r2SCAN with HSE06 band edges gives aluminum on the hafnium site in Ca6HfO8 (space group Fm-3m, No. 225) (at the chemical potential limit most favorable to the defect) a midgap formation energy of 0.47 eV.
r2SCAN+U+rVV10 shifted to the HSE06 gap gives CeMnInCl6 (space group P-31c, No. 163) a n_o(589 nm) of 1.75 and a n (E ∥ c, λ = 589 nm) of 1.73.
DFT-r2SCAN gives ScIrIn2 (space group Cmcm, No. 63) a magnitude of e²qQ/h at the Ir site of 261 MHz and a highest NQR transition frequency for Ir of 145 MHz.
r2SCAN+rVV10 predicts that MgHgSn2As4 (space group I-4) has a principal EFG component V_zz at the Hg site of 2.95 ×10²¹ V/m² and a η_Q(Hg) of 0.00.
DFT-r2SCAN predicts that Pd5AuGa6 (space group Cmmm, No. 65) has a principal EFG component V_zz at the Au site of 2.29 ×10²¹ V/m², a η_Q(Au) of 0.39, a magnitude of e²qQ/h at the Au site of 30.2 MHz and a highest NQR transition frequency for Au of 15.5 MHz.
DFT-r2SCAN predicts that NiC2N4H2 (space group Pnnm, No. 58) (300 K) has a lattice thermal conductivity of 8.8 W/m·K, a lattice thermal conductivity without isotope scattering of 8.9 W/m·K, a lattice thermal conductivity at a grain size of 100 nm of 6.6 W/m·K, a lattice thermal diffusivity of 3.8 mm²/s and a heat-capacity-weighted anharmonic linewidth-to-frequency ratio in percent of 1.8.
r2SCAN + SOC gives C12H44Cl2MnN8O10 (space group P-1) a magnetic anisotropy energy (MAE) of 0.0017 meV per magnetic atom.
DFT-r2SCAN predicts that TiMn (space group Fd-3m, No. 227) has a d ln M/d ln V of 0.76 and a bulk modulus of elasticity of 90.5 GPa.
DFT-r2SCAN gives La2Au2Ga (space group P4/mbm, No. 127) a magnitude of e²qQ/h at the Au site of 337 MHz and a highest NQR transition frequency for Au of 169 MHz.
DFT-HSE06 predicts that selenium on the aluminum site in amorphous AlN (site average) (remark: this method failed its lab check in oxides; a learned potential made the glass) has a trap level E_t − E_v (0/2+) of 0.88 eV and a trap depth E_c − E_t (0/2+) of 2.63 eV.
r2SCAN + SOC predicts that KBaRhO3 (space group C2/m, No. 12) has a Rh orbital magnetic moment (spin quantization axis along [0 −0.02 1]) of 0.027 μB.
r2SCAN with HSE06 band edges gives interstitial K in KAgO (space group I4/mmm) (in the growth that favours it most) a midgap formation energy of 0.71 eV.